Simulation summary

gas-phase ion-pair formation e⁻ + CuCp → Cu⁺ + Cp⁻ + e⁻ | r2SCAN-D4//ωB97X-D3(BJ) (remark: not checked against measurements) | thermochemical threshold energy at 0 K 8.80 eV
gas-phase dissociative ionization e⁻ + InH2(SiMe3) → InH(SiMe3) + H⁺ + 2 e⁻ | B2GP-PLYP-D3(BJ)//ωB97X-D3(BJ) (remark: not checked against measurements) | thermochemical threshold energy at 0 K 16.43 eV
gas-phase ion-pair formation e⁻ + MoCl3(NMe2) → MoCl3⁻ + NMe2⁺ + e⁻ | ωB97M-V//ωB97X-D3(BJ) (remark: not checked against measurements; a ground state's spin is unsure; the ion is taken intact, though it has a lower isomer) | thermochemical threshold energy at 0 K 9.07 eV
SiH3⁻ + AsH fragmentation channel in DEA to gaseous AsH(SiH3) | CCSD(T)//ωB97X-D3(BJ) (remark: not checked against measurements) | thermochemical threshold energy at 0 K 1.13 eV
the gas-phase dissociative electron attachment e⁻ + SnH(NH2) → Sn(NH2) + H⁻ | PBE0-D3(BJ)//ωB97X-D3(BJ) (remark: not checked against measurements) | thermochemical threshold energy at 0 K 2.02 eV
dissociative electron attachment to gas-phase C4F10 yielding F⁻ and CF3CFCF2CF3, parent molecule: decafluorobutane | ωB97M-V//ωB97X-D3(BJ) (remark: not checked against measurements) | thermochemical threshold energy at 0 K 1.58 eV
gas-phase ion-pair formation e⁻ + CH2OMe → HCHO⁺ + CH3⁻ + e⁻, parent molecule: methoxymethyl radical | CCSD(T)//ωB97X-D3(BJ) (remark: not checked against measurements) | thermochemical threshold energy at 0 K 11.09 eV
PCl2 + Cl⁺ + 2e⁻ channel in the electron ionization of gas-phase PCl3 | PBE0-D3(BJ)//ωB97X-D3(BJ) (remark: not checked against measurements) | thermochemical threshold energy at 0 K 16.21 eV